Compound	Space group	System	Theory	Bond length H-In (at the defect, 64-site cell, one k-point) [Å]
zinc-blende indium phosphide	F-43m	Se_{P}-H_{i} complex, q = 0, C3v	RPBE at r²SCAN's lattice	1.903